First-principles data

Crystal  Space group  Case  Method  Remark  Result
Cs2GeI2Br2  I4/mmm  -  r2SCAN+rVV10  -  formation energy from the elements -1.28 eV/atom
half-Heusler NdPdBi  -  -  r2SCAN+rVV10 shifted to the HSE06 gap  -  589 nm absorption coefficient due to k-conserving transitions 50 per μm; ideal solar cell efficiency η (thickness L = 0.5 μm, direct absorption) 5.4 %
CeNi₄Cd  No. 216  -  r2SCAN  -  reflectivity at 450 nm 52 %; reflectivity at 550 nm 64 %; reflectivity at 633 nm 60 %; reflectivity at 650 nm 61 %
Ra₂CmTaO₆  No. 225  -  r2SCAN  -  Cm-site μ_spin magnitude (incl. SO coupling) 6.16 μ_B; net spin magnetisation including spin-orbit coupling 6.83 μB per formula unit
Ag₄Sb₃S₈  No. 166  -  r2SCAN  -  imaginary part of the dielectric constant due to interband transitions at 3 eV 8.4; imaginary part of the dielectric constant due to interband transitions at 5 eV 10
La3Ni4P4  Immm  -  r2SCAN  -  absorption cross section per unit volume of a small sphere in water from 400 to 700 nm 16 μm²/μm³; absorption cross section per unit volume of a small sphere in water from 700 to 1350 nm 6.3 μm²/μm³
ZrTaCN  No. 160  -  r2SCAN  -  modulus of rigidity 179 GPa; tensile modulus 444 GPa; Poisson's ratio ν 0.24; density ρ 10.6 g cm⁻³; bulk modulus 288 GPa; universal anisotropy factor AU 0.19
Ni₇Ir  No. 225  193Ir Mössbauer spectrum  r2SCAN  -  Ir IS vs. Ir metal 1.18 mm/s; quadrupole splitting ΔEQ of Ir 0.00 mm/s
Ca₂Pt₄CuGa₃  No. 115  -  r2SCAN  -  4p orbital population per Ga atom (occupied states) 2.4; mean energy of the filled gallium 4p states measured from the Fermi level -3.58 eV
Ba₂PdAl₇  No. 115  -  r2SCAN  -  volume per atom 23.1 Å³ per atom
diselenium dichloride  No. 14  -  r2SCAN + spin-orbit coupling  -  r²SCAN energy gap with spin-orbit interaction 2.23 eV
Ca₅Cu₃  No. 123  -  r2SCAN  -  color coordinate L* 87; redness (a*) -1; CIE b* 21; C* 21
Ni₂ZnSi  No. 123  -  r2SCAN  -  color coordinate L* 72; redness (a*) 5; CIE b* -1; C* 5
Ba₁₂Cl₅F₁₉  No. 189  -  r2SCAN shifted to the HSE06 gap  -  direct-transition absorption onset at α = 1 × 10⁴ cm⁻¹ 7.93 eV; theoretical absorption onset energy minus bandgap 0.48 eV; direct-transition absorption onset at α = 10 × 10⁴ cm⁻¹ 8.48 eV; 589 nm absorption coefficient due to k-conserving transitions 0.00 per μm; ideal solar cell efficiency η (thickness L = 0.5 μm, direct absorption) 0.0 %
Cs₃Re₂OF₁₀  No. 139  -  HSE06  -  theoretical electronic band gap 1.80 eV
Ba₂Mg₄InSn₃  No. 115  -  r2SCAN  -  mean Bader atomic volume of barium 30.2 Å^3; mean Bader atomic volume of magnesium 8.8 Å^3; mean Bader atomic volume of indium 40.5 Å^3; mean Bader atomic volume of tin 52.1 Å^3
La₂PI₂  No. 164  -  r2SCAN+rVV10  metallic, and in good metals electrons carry most of the heat  Pugh's ductility index (B/G) 1.85; longitudinal acoustic velocity 3.00 km/s; sound velocity vT (shear mode) 1.68 km/s; average acoustic velocity 1.87 km/s; Debye temp. 170 K; minimum lattice thermal conductivity 0.33 W/(m·K)
HfZr₂IrAg₂Al₃  No. 38  -  r2SCAN  -  ε1 at 633 nm 0.83; imaginary relative permittivity (2nk) at 633 nm 16
RbMgBO₃  No. 198  -  r2SCAN  -  rubidium electric field gradient (Vzz) -1.80 ×10²¹ V/m²; η of the EFG at Rb 0.00; unsigned quadrupole coupling constant (QCC) of Rb 5.80 MHz; highest ν_NQR(Rb) 2.90 MHz; magnesium electric field gradient (Vzz) -0.009 ×10²¹ V/m²; η of the EFG at Mg 0.00
Ti₂Ta₂Mo₃  No. 12  -  r2SCAN  -  theoretical electronic band gap 0.00 eV
UNi₂Al₃  No. 191  -  r2SCAN  -  size of the spin moment per uranium atom with spin-orbit interaction included 1.97 μ_B
Y₆CrSb₂  No. 189  -  r2SCAN+rVV10  -  local magnetic moment on Cr -3.60 μ_B
Cu₄Au₃Ga  No. 71  -  r2SCAN  -  ħω_p (intraband, unscreened) 6.47 eV; lowest of the three principal unscreened plasma energies 5.54 eV; quasi-static Q_LSPR (−ε1/ε2) at 633 nm 1.4; solar absorptivity of the opaque material 23 %; daylight transmission at 10 nm thickness 37 %; hyperbolic bandwidth 0.00 eV
PdTiF₆  No. 148  -  r2SCAN  -  volume per atom 13.5 Å³ per atom
C₁₁H₁₅NO  No. 2  -  r2SCAN+rVV10  -  volume per atom 8.5 Å³ per atom
Pd₅AgZn₄  No. 123  -  r2SCAN  -  formation energy from the elements -0.51 eV/atom
Rb₂VO(P₂O₇)  No. 19  -  r2SCAN+U  -  magnetization M 0.08 μB per atom
NiCu₂Al₃  No. 65  -  r2SCAN  -  worst-axis resistivity scaling figure of merit ρ0 × λ 15.1 ×10⁻¹⁶ Ω m²
ScZrZnIn  No. 47  -  r2SCAN  metallic, and in good metals electrons carry most of the heat  Pugh's ductility index (B/G) 1.76; longitudinal acoustic velocity 4.88 km/s; sound velocity vT (shear mode) 2.77 km/s; average acoustic velocity 3.08 km/s; Debye temp. 336 K; minimum lattice thermal conductivity 0.78 W/(m·K)
C₁₇H₁₇N₃O  No. 4  -  r2SCAN+rVV10  -  oxygen electric field gradient (Vzz) -18.2 ×10²¹ V/m²; η of the EFG at O 0.94; unsigned quadrupole coupling constant (QCC) of O 11.3 MHz; highest ν_NQR(O) 3.01 MHz
CrCo₂Ni₉  No. 123  -  r2SCAN  -  imaginary part of the dielectric constant due to interband transitions at 3 eV 15; imaginary part of the dielectric constant due to interband transitions at 5 eV 4.4
K₂PmHoTe₄  No. 10  -  HSE06  4f levels left out  theoretical smallest direct band-gap energy Eg,dir 1.86 eV; theoretical band-gap energy (incl. SOC) 1.56 eV; theoretical direct gap Eg,dir with spin-orbit coupling included 1.56 eV